Calculated properties

Within r2SCAN, an interstitial O2 molecule in amorphous In-Ga-Zn oxide (In:Ga:Zn = 1:3:2) (remark: a learned potential made the glass; not checked against measurements, and a related check on crystals missed) is found to have a standard deviation over sites beside voids of the effective correlation energy U of 0.35 eV.
Within r2SCAN, a molecule of O2 occupying an interstice of the amorphous Ga2O3 network (remark: a learned potential made the glass; not checked against measurements, and a related check on crystals missed) is found to have a standard deviation over sites beside voids of the effective correlation energy U of 0.66 eV.
molecular O2 at an interstitial site in a-In-Zn-O (In:Zn atomic ratio 1:1) was studied in HISS (remark: a learned potential made the glass; not checked against measurements, and a related check on crystals missed; the sites that gave a value needn't be typical), where its standard deviation over sites beside voids of the effective correlation energy U equals 0.52 eV.
Within HSE06, interstitial O2 in low-density a-InGaZnO4 (5.53 g/cm³) (remark: a learned potential made the glass; not checked against measurements, and a related check on crystals missed) is found to have a standard deviation over sites beside voids of the effective correlation energy U of 0.41 eV.